Computed values

Crystal  Symmetry  System  Functional  Result
Ca5(AsO4)3F  P-1  (001) surface, ending in CaF over As  r2SCAN meta-GGA  calculated E_gap at the surface 0.68 eV
ZrMnSi(101) surface  Pnma, No. 62  outermost layer ZrSi, subsurface Zr  r2SCAN meta-GGA  surface relaxation Δz of the outer Si atoms (relative to the slab center, outward positive) -0.03 Å; surface relaxation Δz of the outer Zr atoms (relative to the slab center, outward positive) -0.11 Å